DFT results

According to r2SCAN+U+rVV10, CoC8O4F4·4H2O (space group P-1) has a theoretical minimum direct energy gap of 3.24 eV.
At the r²SCAN level, Y2Cu4AgGa3 (space group P-4m2) shows a second-order elastic constant C11 of 124 GPa, a second-order elastic constant C12 of 83.4 GPa, a second-order elastic constant C13 of 92.9 GPa, a second-order elastic constant C33 of 131 GPa, a second-order elastic constant C44 of 36.9 GPa and a second-order elastic constant C66 of 36.0 GPa.
According to r²SCAN, NiPt (space group C2/m) has a ρλ product along the least favorable axis of 8.70 ×10⁻¹⁶ Ω m² and a degree of spin polarization of the current of 22 %.
According to r2SCAN+U, Rb2LiPuCl6 (space group Fm-3m) has a net spin moment of 0.50 μ_B/atom.